Relaxed structures from a DFT study of these cases:
- a regular Ge-Ge bond with added H near the interface of GeO2 on Ge(001) (model 2)
- a regular Ge-Ge bond near the interface of GeO2 on Ge(001) (model 2)

They can include metastable forms and reference structures, such as a clean host or a free molecule. Learned potentials proposed many of the starting structures, and made any amorphous part.

A periodic cell (Ge124H5O64, charge +1), relaxed in r2SCAN:
193
Lattice="11.3532 0 0 0 11.3532 0 -0.3471 0.6245 28.2975" pbc="T T T"
O 11.105 2.511 0.068
Ge 4.561 4.319 0.097
O 6.191 8.168 0.109
Ge 7.629 1.668 0.176
O 0.653 8.388 0.172
O 3.961 9.777 0.339
O 9.857 10.171 0.877
O 9.533 4.493 1.031
Ge 5.199 8.956 1.332
Ge 2.898 5.697 1.422
Ge 5.852 2.828 1.543
Ge 11.062 9.016 1.537
Ge 8.389 5.714 1.637
Ge 8.7 11.343 1.621
Ge 2.237 0.754 1.745
Ge 0.368 2.441 1.74
Ge 1.361 4.41 2.84
Ge 4.116 7.279 2.843
Ge 9.8 7.311 2.842
Ge 6.901 10.148 2.804
Ge 4.182 1.642 2.947
Ge 1.284 10.225 2.999
Ge 9.913 1.505 3.113
Ge 6.96 4.384 3.071
Ge 11.25 5.857 4.232
Ge 5.566 0.177 4.333
Ge 2.711 8.694 4.296
Ge 8.313 8.682 4.257
Ge 8.449 2.993 4.411
Ge 2.795 3.104 4.364
Ge 5.539 5.908 4.355
Ge 11.256 0.13 4.561
Ge 1.28 7.272 5.72
Ge 4.155 10.096 5.744
Ge 1.382 1.637 5.795
Ge 6.976 1.589 5.784
Ge 4.141 4.503 5.814
Ge 9.882 4.451 5.752
Ge 6.994 7.283 5.77
Ge 9.733 10.052 5.788
Ge 2.763 0.185 7.181
Ge 8.379 0.162 7.203
Ge -0.061 3.041 7.193
Ge 5.571 3.047 7.182
Ge 2.698 5.894 7.198
Ge 8.433 5.856 7.159
Ge 5.573 8.701 7.183
Ge 11.193 8.654 7.169
Ge 1.284 10.12 8.546
Ge 4.158 1.617 8.606
Ge 9.837 1.601 8.577
Ge 1.313 4.458 8.645
Ge 7.002 4.456 8.59
Ge 9.822 7.244 8.632
Ge 4.148 7.29 8.602
Ge 6.977 10.117 8.635
Ge 5.574 0.221 10.022
Ge 2.742 3.028 10.047
Ge 8.429 3.036 9.984
Ge 5.578 5.867 10.023
Ge 2.705 8.718 9.962
Ge 8.389 8.665 10.031
Ge -0.109 11.53 10.009
Ge -0.112 5.85 10.069
Ge 7.005 1.655 11.417
Ge 1.341 7.303 11.419
Ge 4.128 10.132 11.363
Ge 9.829 10.081 11.42
Ge 1.289 1.62 11.455
Ge 9.803 4.421 11.465
Ge 4.16 4.46 11.473
Ge 6.96 7.28 11.491
Ge 5.46 8.717 12.832
Ge 2.728 11.494 12.812
Ge 8.379 11.523 12.764
Ge -0.129 3.028 12.904
Ge 5.661 3.106 12.905
Ge 8.39 5.832 12.9
Ge 2.755 5.919 12.87
Ge -0.082 8.672 12.851
Ge 4.033 1.747 14.117
Ge 9.774 1.508 14.211
Ge 6.941 10.126 14.158
Ge 1.293 4.548 14.261
Ge 9.921 7.185 14.272
Ge 1.38 10.058 14.26
Ge 4.117 7.335 14.376
Ge 7.002 4.498 14.471
H 4.819 0.84 15.355
Ge 8.283 8.558 15.389
Ge -0.029 11.521 15.535
Ge 2.747 3.153 15.589
Ge 8.406 2.9 15.667
Ge -0.102 5.846 15.844
Ge 5.854 6.321 15.821
Ge 2.684 8.691 15.855
O 7.116 7.499 16.202
Ge 5.93 11.183 16.165
H 3.689 3.977 16.474
Ge 1.218 1.774 16.825
O 8.786 9.543 16.765
Ge 10.116 3.983 16.992
Ge 7.168 1.639 17.334
Ge 1.043 7.466 17.332
Ge 10.375 10.117 17.266
Ge 4.039 10.062 17.386
O 5.219 6.22 17.483
O 0.066 2.915 17.573
O -0.083 8.723 17.892
O 5.918 2.702 18.071
Ge 2.613 0.561 18.413
O 9.2 4.223 18.484
O 4.492 8.878 18.643
O 10.027 11.243 18.566
O 1.669 6.647 18.78
Ge 5.273 7.319 18.864
O 7.363 10.356 19.008
Ge 8.416 0.435 19.053
O 3.358 2.017 19.141
Ge 5.015 2.372 19.544
O 1.603 10.998 19.523
O 6.795 7.709 19.65
O 4.392 6.335 20.018
Ge 9.846 4.233 20.107
O 5.646 0.871 20.185
O 10.765 5.72 20.258
Ge 1.16 5.893 20.291
Ge 7.289 9.238 20.342
H 8.56 1.071 20.428
O 10.827 2.829 20.486
O 1.859 4.279 20.531
O 5.194 3.603 20.742
O 8.863 9.049 21.04
O 8.42 4.014 21.069
Ge 5.025 5.26 21.242
Ge 1.094 11.252 21.179
Ge 0.946 3.044 21.415
O 10.741 11.045 21.394
O 1.702 1.491 21.599
O 6.334 9.96 21.639
O 1.557 6.874 21.679
Ge 5.71 11.579 21.811
O 6.515 5.844 21.926
O 1.808 9.935 22.047
Ge 9.749 9.922 22.286
O 3.985 8.264 22.358
Ge 7.882 4.906 22.463
O 3.843 5.346 22.518
O 4.172 11.306 22.572
O 6.499 1.459 22.73
Ge 2.971 6.844 22.706
O 9.241 5.89 22.926
Ge 3.334 9.815 22.854
O 0.52 3.626 23.001
O 10.421 8.587 23.174
O 8.772 10.95 23.314
O 7.454 3.888 23.8
Ge 9.37 7.359 23.854
O 7.721 7.962 23.995
Ge 6.716 2.37 24.201
O 0.591 11.068 24.212
O 2.612 6.957 24.414
H 1.29 10.411 24.373
O 2.996 9.744 24.589
Ge 0.912 3.274 24.666
O 2.556 2.681 24.764
Ge 8.457 11.217 25.016
O 5.328 2.808 25.149
O 7.85 1.497 25.196
O 10.245 7.08 25.319
O -0.143 2.119 25.448
O 0.713 4.811 25.432
O 5.115 8.111 25.353
Ge 3.365 8.208 25.393
Ge 6.822 8.486 25.409
O 7.13 10.207 25.575
Ge 0.103 11.759 25.735
Ge 3.804 2.73 25.977
O 9.847 11.115 26.079
Ge 10.777 5.687 26.2
O 9.366 4.698 26.529
O 7.531 7.55 26.703
O 2.544 8.159 26.916
O 3.845 1.286 26.978
O 3.486 4.121 26.998
O 1.271 11.332 26.972
H 6.604 1.792 27.214
O 5.331 6.091 27.641
O 0.154 6.357 27.63
Ge 2.666 11.776 27.975
Ge 9.157 3.861 28.06
Ge 6.599 7.215 28.148
Ge 1.311 7.608 28.074

A periodic cell (Ge124H5O64, charge +1), relaxed in r2SCAN:
193
Lattice="11.3532 0 0 0 11.3532 0 -0.3471 0.6245 28.2975" pbc="T T T"
O 11.169 2.553 0.084
Ge 4.577 4.355 0.121
O 0.501 8.216 0.063
O 6.227 8.202 0.062
Ge 7.7 1.728 0.189
O 4.074 9.866 0.325
O 9.899 10.182 0.843
O 9.636 4.643 0.904
Ge 5.276 8.998 1.321
Ge 2.921 5.752 1.403
Ge 5.9 2.865 1.546
Ge 11.096 8.999 1.478
Ge 8.446 5.758 1.622
Ge 8.766 11.368 1.61
Ge 2.305 0.803 1.747
Ge 0.427 2.478 1.756
Ge 1.408 4.454 2.846
Ge 4.173 7.315 2.823
Ge 6.967 10.179 2.804
Ge 9.841 7.349 2.854
Ge 1.344 10.225 2.934
Ge 4.244 1.676 2.963
Ge 9.973 1.52 3.114
Ge 7.033 4.405 3.06
Ge 11.29 5.889 4.241
Ge 5.623 0.199 4.34
Ge 5.598 5.929 4.34
Ge 2.763 8.72 4.28
Ge 8.362 8.713 4.274
Ge 8.504 3.007 4.414
Ge 2.848 3.141 4.372
Ge -0.031 0.124 4.534
Ge 1.336 7.3 5.719
Ge 4.201 10.116 5.742
Ge 1.432 1.647 5.786
Ge 7.032 1.609 5.794
Ge 4.205 4.529 5.82
Ge 9.928 4.471 5.756
Ge 7.039 7.303 5.774
Ge 9.795 10.076 5.797
Ge 2.817 0.206 7.188
Ge 8.435 0.183 7.215
Ge -0.018 3.053 7.191
Ge 5.623 3.062 7.198
Ge 2.753 5.92 7.202
Ge 8.478 5.87 7.169
Ge 5.61 8.713 7.186
Ge 11.252 8.675 7.181
Ge 4.211 1.629 8.63
Ge 9.884 1.624 8.596
Ge 1.367 4.469 8.637
Ge 7.05 4.473 8.611
Ge 4.194 7.31 8.625
Ge 9.876 7.258 8.639
Ge 1.34 10.143 8.563
Ge 7.015 10.13 8.631
Ge 8.459 3.039 10.014
Ge 5.613 5.871 10.046
Ge 2.76 8.745 9.992
Ge 8.427 8.68 10.022
Ge -0.048 11.564 10.023
Ge 2.784 3.047 10.059
Ge -0.05 5.861 10.073
Ge 5.619 11.567 10.05
Ge 1.398 7.316 11.442
Ge 4.164 10.147 11.43
Ge 9.862 10.11 11.393
Ge 1.369 1.621 11.49
Ge 7.029 1.654 11.459
Ge 9.865 4.427 11.464
Ge 4.204 4.456 11.503
Ge 7.006 7.295 11.494
Ge -0.061 8.715 12.812
Ge 8.415 11.501 12.786
Ge -0.066 3.035 12.911
Ge 5.595 3.019 12.948
Ge 8.441 5.838 12.874
Ge 2.829 5.943 12.908
Ge 5.537 8.733 12.875
Ge 2.817 11.561 12.904
Ge 9.825 1.514 14.216
Ge 9.921 7.265 14.221
Ge 1.393 10.071 14.235
Ge 6.915 10.221 14.239
Ge 1.365 4.543 14.278
Ge 4.24 1.544 14.428
Ge 7.027 4.447 14.357
Ge 4.205 7.339 14.449
Ge 8.251 8.578 15.393
Ge 8.418 2.91 15.623
Ge 2.823 3.136 15.635
Ge 0 11.52 15.595
Ge -0.063 5.931 15.763
Ge 5.968 6.186 15.803
Ge 2.688 8.707 15.827
Ge 5.553 11.398 15.958
O 7.231 7.363 16.18
H 3.436 9.869 16.53
H 3.635 4 16.611
Ge 1.097 1.959 16.849
O 8.8 9.428 16.845
Ge 10.03 4.162 16.864
Ge 7.07 1.603 17.164
Ge 1.077 7.499 17.308
Ge 10.374 10.066 17.271
O 5.616 5.787 17.518
O -0.094 3.068 17.581
O -0.034 8.731 17.942
O 4.854 8.434 18.056
O 6.136 2.768 18.224
O 9.05 4.543 18.289
Ge 4.95 10.22 18.322
O 9.924 11.086 18.635
O 1.643 6.673 18.801
Ge 5.516 6.997 18.783
Ge 8.272 11.685 18.899
Ge 2.033 1.224 18.965
O 7.07 10.23 18.982
O 3.65 1.834 19.085
O 1.741 10.856 19.413
Ge 5.205 2.4 19.637
O 6.856 7.532 19.821
O 4.47 6.197 19.948
Ge 9.5 4.608 19.952
Ge 0.931 6.011 20.25
O 10.537 6.001 20.18
H 8.429 0.885 20.304
O 5.994 1.057 20.445
Ge 7.2 9.141 20.388
O 1.476 4.322 20.473
O 10.26 3.153 20.615
O 1.262 1.547 20.677
O 7.965 4.663 20.747
O 5.067 3.556 20.916
O 8.817 9.159 20.961
Ge 0.909 11.047 20.956
Ge 0.513 3.096 21.267
Ge 4.865 5.232 21.339
O 10.614 11.102 21.409
O 1.278 6.882 21.725
O 6.237 9.865 21.679
O 3.881 11.199 21.944
Ge 5.608 11.491 21.864
O 1.549 9.897 22.058
O 3.772 8.197 22.157
Ge 9.644 9.932 22.301
Ge 7.668 4.932 22.447
O 3.48 5.301 22.393
O 6.149 5.784 22.398
Ge 3.188 9.77 22.642
Ge 2.741 6.843 22.68
O 0.481 2.807 22.95
O 9.052 5.798 23.067
O 10.329 8.541 23.086
O 7.513 3.399 23.248
O 5.974 0.918 23.356
O 8.73 10.97 23.358
Ge 9.292 7.346 23.86
O 7.693 8.063 23.974
Ge 6.657 2.265 24.241
O 0.668 11.181 24.276
O 2.542 7.06 24.399
O 3.068 9.829 24.401
H 1.434 10.592 24.393
Ge 0.968 3.177 24.591
O 2.684 2.853 24.662
O 0.53 4.837 24.832
Ge 8.477 11.248 25.08
O 7.897 1.54 25.235
O 5.439 3.044 25.219
O 10.216 7.105 25.299
O 5.104 8.189 25.271
Ge 3.364 8.323 25.32
Ge 6.811 8.534 25.424
O 0.086 2.171 25.706
O 7.189 10.227 25.689
Ge 0.178 11.772 25.841
Ge 3.858 2.83 25.96
Ge 10.863 5.653 26.005
O 9.898 11.159 26.099
O 9.499 4.644 26.445
O 7.504 7.51 26.651
O 3.841 1.312 26.844
O 2.549 8.351 26.843
O 3.465 4.155 27.031
O 1.323 11.252 27.06
H 6.666 1.86 27.228
O 0.517 6.194 27.312
O 5.327 6.13 27.639
Ge 9.244 3.921 28.033
Ge 1.361 7.605 27.964
Ge 2.743 11.836 27.974
Ge 6.616 7.232 28.146

A periodic cell (Ge124H5O64, charge +1), relaxed in r2SCAN:
193
Lattice="11.3532 0 0 0 11.3532 0 -0.3471 0.6245 28.2975" pbc="T T T"
O 11.218 2.519 0.143
O 0.491 8.149 0.087
O 6.212 8.195 0.113
Ge 7.76 1.688 0.189
Ge 4.625 4.344 0.156
O 4.04 9.836 0.392
O 9.675 4.629 0.913
O 9.943 10.151 0.885
Ge 2.948 5.752 1.387
Ge 5.27 8.99 1.371
Ge 11.143 8.966 1.503
Ge 5.957 2.835 1.554
Ge 8.484 5.75 1.618
Ge 8.806 11.341 1.631
Ge 2.351 0.795 1.817
Ge 0.47 2.456 1.812
Ge 4.191 7.287 2.849
Ge 7.002 10.158 2.827
Ge 1.459 4.447 2.859
Ge 9.881 7.323 2.878
Ge 4.305 1.664 2.996
Ge 1.393 10.197 2.967
Ge 10.009 1.488 3.147
Ge 7.088 4.381 3.065
Ge -0.016 5.865 4.262
Ge 5.641 5.9 4.344
Ge 2.806 8.69 4.319
Ge 8.401 8.688 4.291
Ge 5.677 0.179 4.371
Ge 8.553 2.987 4.435
Ge 2.902 3.132 4.388
Ge 0.01 11.444 4.559
Ge 1.38 7.27 5.748
Ge 1.485 1.62 5.794
Ge 7.087 1.586 5.818
Ge 9.986 4.438 5.78
Ge 4.259 4.509 5.839
Ge 7.083 7.27 5.786
Ge 9.84 10.044 5.816
Ge 4.262 10.087 5.77
Ge 2.864 0.173 7.198
Ge 8.497 0.159 7.235
Ge 0.044 3.019 7.215
Ge 5.674 3.038 7.209
Ge 8.527 5.84 7.178
Ge 2.807 5.891 7.224
Ge -0.057 8.646 7.2
Ge 5.678 8.684 7.218
Ge 4.267 1.593 8.625
Ge 9.949 1.586 8.624
Ge 7.106 4.439 8.621
Ge 9.929 7.222 8.649
Ge 4.247 7.284 8.641
Ge 1.388 10.11 8.579
Ge 1.434 4.43 8.664
Ge 7.106 10.099 8.664
Ge 8.523 3.013 10.024
Ge 5.669 5.84 10.046
Ge 2.805 8.713 10.007
Ge 5.688 11.546 10.04
Ge 2.849 2.987 10.073
Ge 0 5.828 10.079
Ge 8.527 8.644 10.069
Ge 0.015 11.52 10.059
Ge 4.226 10.136 11.402
Ge 1.427 1.576 11.52
Ge 7.095 1.623 11.457
Ge 4.278 4.406 11.492
Ge 9.926 4.401 11.477
Ge 1.44 7.278 11.458
Ge 7.064 7.26 11.492
Ge 9.981 10.051 11.481
Ge 5.565 8.697 12.83
Ge 8.472 11.463 12.782
Ge -0.017 2.998 12.921
Ge 2.831 5.838 12.865
Ge 8.507 5.826 12.884
Ge 2.922 11.531 12.914
Ge 5.703 3.026 12.951
Ge 0.102 8.663 12.964
Ge 9.902 1.445 14.197
Ge 6.984 10.124 14.195
Ge 1.412 4.475 14.319
Ge 4.267 7.212 14.327
Ge 9.97 7.213 14.293
Ge 4.305 1.592 14.383
Ge 7.161 4.411 14.395
Ge 1.661 10.037 14.403
Ge 8.297 8.55 15.457
Ge 8.507 2.819 15.637
Ge 0.115 11.489 15.551
Ge 2.849 3.068 15.68
Ge 5.998 6.173 15.73
Ge -0.083 5.794 15.809
Ge 5.731 11.504 15.803
Ge 2.837 8.327 16.007
O 7.166 7.413 16.219
H 3.692 3.956 16.604
Ge 1.23 1.785 16.943
O 8.806 9.495 16.86
Ge 10.15 3.946 16.972
Ge 7.155 1.582 17.241
Ge 10.414 10.107 17.217
O 5.267 6.027 17.369
Ge 0.967 7.372 17.38
O 4.161 8.643 17.555
O 0.073 2.927 17.693
Ge 4.45 10.518 17.665
O -0.055 8.721 17.894
O 5.915 2.643 18.046
O 9.092 4.216 18.362
O 10.155 11.367 18.428
Ge 2.554 0.522 18.524
Ge 5.107 7.334 18.517
O 1.551 6.597 18.858
H 5.361 10.572 18.883
Ge 8.573 0.594 19.002
O 7.602 10.509 19.221
O 6.474 8.073 19.281
O 3.48 1.784 19.394
O 1.702 10.629 19.476
Ge 5.08 2.448 19.57
O 4.221 6.606 19.825
Ge 9.419 4.599 20.025
O 10.425 6.028 20.058
H 8.82 1.454 20.222
Ge 0.801 5.961 20.316
Ge 7.115 9.309 20.351
O 4.968 3.904 20.485
O 6.021 1.328 20.55
O 0.835 1.476 20.551
O 1.316 4.287 20.554
O 7.825 4.809 20.645
Ge 0.683 11.106 20.834
O 10.077 3.309 21.007
O 10.363 10.642 21.028
Ge 4.731 5.499 21.092
Ge 0.413 2.983 21.314
O 8.443 8.704 21.273
O 6.049 10.004 21.559
O 1.102 6.93 21.736
Ge 5.478 11.629 21.831
O 3.749 11.372 21.889
O 6.038 6.051 22.126
O 3.534 8.407 22.055
O 3.393 5.489 22.201
O 1.332 10.202 22.169
Ge 7.451 5.04 22.336
Ge 9.535 9.701 22.253
Ge 2.62 6.994 22.605
Ge 2.993 9.979 22.605
O 0.604 2.639 22.992
O 7.04 3.51 23.048
O 8.849 5.732 23.117
O 10.292 8.397 23.111
O 8.828 10.909 23.317
O 5.863 0.906 23.395
Ge 9.187 7.272 23.891
O 7.633 8.077 24.016
Ge 6.564 2.297 24.189
O 2.534 7.135 24.343
O 3.025 9.936 24.38
H 1.387 10.598 24.531
O 0.53 11.056 24.47
Ge 1.009 3.146 24.6
O 2.742 2.909 24.69
O 0.505 4.804 24.774
O 7.959 1.64 25.005
Ge 8.481 11.312 24.997
O 10.113 7.016 25.328
O 5.065 8.282 25.323
Ge 3.328 8.416 25.263
O 5.472 2.982 25.371
Ge 6.776 8.628 25.441
O 7.165 10.329 25.637
O 0.201 2.189 25.812
Ge 3.856 2.803 26.023
Ge 10.871 5.602 25.983
Ge 0.118 11.791 25.977
O 9.78 11.332 26.182
O 9.544 4.563 26.47
O 7.491 7.615 26.672
O 2.503 8.403 26.792
O 3.775 1.262 26.867
O 3.472 4.112 27.12
H 6.773 1.812 27.205
O 1.218 11.259 27.244
O 0.557 6.169 27.261
O 5.38 6.101 27.654
Ge 1.38 7.588 27.918
Ge 2.713 11.817 28.041
Ge 9.298 3.883 28.067
Ge 6.634 7.249 28.155

A periodic cell (Ge124H5O64, charge -1), relaxed in r2SCAN:
193
Lattice="11.3532 0 0 0 11.3532 0 -0.3471 0.6245 28.2975" pbc="T T T"
O 11.124 2.503 0.076
Ge 4.559 4.328 0.125
O 6.219 8.168 0.109
O 0.659 8.403 0.148
Ge 7.643 1.669 0.2
O 4.003 9.79 0.32
O 9.877 10.181 0.877
O 9.56 4.509 1.012
Ge 5.232 8.969 1.333
Ge 2.906 5.742 1.395
Ge 11.085 9.022 1.531
Ge 5.867 2.838 1.557
Ge 8.411 5.716 1.642
Ge 8.727 11.351 1.639
Ge 2.269 0.762 1.74
Ge 0.4 2.447 1.745
Ge 1.385 4.433 2.825
Ge 4.141 7.292 2.839
Ge 9.823 7.319 2.841
Ge 6.928 10.154 2.814
Ge 4.206 1.647 2.958
Ge 1.312 10.23 2.992
Ge 9.947 1.512 3.124
Ge 6.988 4.386 3.081
Ge 11.272 5.864 4.233
Ge 5.592 0.182 4.343
Ge 2.737 8.703 4.298
Ge 8.339 8.687 4.266
Ge 8.477 2.995 4.423
Ge 2.818 3.123 4.361
Ge 5.563 5.914 4.358
Ge 11.29 0.133 4.567
Ge 1.306 7.278 5.721
Ge 1.411 1.648 5.8
Ge 7.004 1.59 5.794
Ge 4.169 4.507 5.821
Ge 9.909 4.457 5.757
Ge 7.018 7.288 5.777
Ge 4.18 10.101 5.75
Ge 9.764 10.057 5.795
Ge 2.792 0.193 7.19
Ge 8.409 0.165 7.214
Ge -0.035 3.048 7.202
Ge 5.597 3.045 7.194
Ge 2.725 5.902 7.204
Ge 8.459 5.857 7.168
Ge 5.595 8.705 7.192
Ge 11.223 8.657 7.179
Ge 4.188 1.615 8.628
Ge 9.864 1.606 8.589
Ge 7.027 4.459 8.6
Ge 9.852 7.243 8.642
Ge 4.171 7.299 8.614
Ge 1.312 10.128 8.556
Ge 7.004 10.117 8.642
Ge 1.347 4.462 8.651
Ge 8.448 3.035 9.998
Ge 5.594 5.865 10.029
Ge 2.731 8.73 9.982
Ge 8.415 8.662 10.038
Ge -0.074 11.543 10.02
Ge 5.606 11.562 10.043
Ge 2.77 3.035 10.061
Ge -0.073 5.855 10.08
Ge 7.022 1.661 11.44
Ge 1.372 7.311 11.447
Ge 4.15 10.132 11.4
Ge 9.861 10.082 11.416
Ge 1.338 1.611 11.473
Ge 9.843 4.419 11.467
Ge 4.194 4.463 11.492
Ge 6.981 7.273 11.494
Ge 8.398 11.5 12.758
Ge -0.094 3.02 12.906
Ge 5.624 3.064 12.927
Ge 8.424 5.83 12.888
Ge 2.797 5.928 12.895
Ge -0.049 8.701 12.867
Ge 5.487 8.694 12.856
Ge 2.806 11.553 12.853
Ge 9.804 1.486 14.202
Ge 6.892 10.189 14.168
Ge 4.229 1.586 14.316
Ge 1.342 4.527 14.266
Ge 9.91 7.225 14.263
Ge 1.465 10.062 14.252
Ge 7.045 4.456 14.42
Ge 4.138 7.336 14.45
Ge 8.24 8.602 15.386
Ge 0.054 11.544 15.515
Ge 2.805 3.108 15.576
Ge 8.402 2.843 15.661
Ge -0.076 5.865 15.802
Ge 5.921 6.232 15.819
Ge 5.556 11.464 15.806
Ge 2.795 8.799 15.936
O 7.123 7.484 16.187
H 3.681 3.991 16.479
O 8.805 9.56 16.75
Ge 1.254 1.809 16.881
Ge 10.134 3.979 16.904
Ge 7.046 1.51 17.207
Ge 10.412 10.124 17.203
Ge 1.091 7.507 17.27
O 5.51 5.884 17.516
O 0.07 2.954 17.597
Ge 4.266 10.131 17.555
O -0.094 8.709 17.853
O 5.914 2.616 18.117
O 4.21 8.332 18.167
O 9.149 4.273 18.345
Ge 2.641 0.505 18.418
O 10.049 11.296 18.464
H 5.335 10.494 18.611
O 1.621 6.614 18.734
Ge 5.239 7.09 18.786
Ge 8.411 11.768 18.954
O 7.532 10.242 19.133
O 3.446 1.786 19.403
O 1.507 10.941 19.445
Ge 5.095 2.281 19.62
O 6.651 7.648 19.688
Ge 9.652 4.381 19.997
O 4.36 6.12 19.967
H 8.614 1.209 20.23
O 10.62 5.827 20.166
Ge 1.019 5.875 20.197
O 6.016 0.992 20.394
O 1.614 4.213 20.411
Ge 7.251 9.115 20.405
O 10.467 2.97 20.656
O 8.108 4.425 20.782
O 5.178 3.496 20.866
Ge 0.887 11.178 21.047
O 8.729 8.747 21.238
Ge 4.904 5.151 21.297
O 10.533 10.885 21.26
Ge 0.706 3.045 21.383
O 1.35 1.444 21.535
O 1.363 6.785 21.656
O 6.286 9.847 21.696
Ge 5.611 11.444 21.819
O 3.896 11.13 21.912
O 1.529 9.86 21.999
O 6.248 5.766 22.245
O 3.799 8.155 22.161
Ge 9.668 9.789 22.299
Ge 7.729 4.868 22.415
O 3.6 5.229 22.458
Ge 2.802 6.762 22.633
Ge 3.148 9.723 22.587
O 0.548 3.655 23.011
O 9.102 5.744 23.047
O 10.395 8.505 23.227
O 5.95 0.924 23.301
O 8.764 10.89 23.338
O 7.511 3.433 23.371
Ge 9.312 7.275 23.862
O 7.684 7.936 24
Ge 6.637 2.221 24.234
O 0.594 11.071 24.204
H 1.359 10.481 24.321
O 2.553 6.979 24.355
O 3.041 9.768 24.366
Ge 0.962 3.269 24.653
O 2.621 2.701 24.754
Ge 8.465 11.179 25.039
O 7.855 1.458 25.23
O 5.419 2.978 25.243
O 10.207 7.018 25.321
O 5.079 8.132 25.336
Ge 3.333 8.263 25.266
O 0.76 4.795 25.45
Ge 6.797 8.466 25.411
O -0.082 2.122 25.464
O 7.174 10.159 25.659
Ge 0.132 11.755 25.733
Ge 3.849 2.771 25.989
O 9.877 11.119 26.086
Ge 10.804 5.654 26.198
O 9.398 4.653 26.526
O 7.497 7.491 26.682
O 2.475 8.278 26.779
O 1.327 11.334 26.949
O 3.893 1.299 26.955
O 3.463 4.122 27.04
H 6.63 1.784 27.236
O 0.188 6.374 27.604
O 5.321 6.095 27.654
Ge 1.339 7.652 28.003
Ge 2.71 11.794 27.964
Ge 9.175 3.848 28.071
Ge 6.603 7.203 28.158
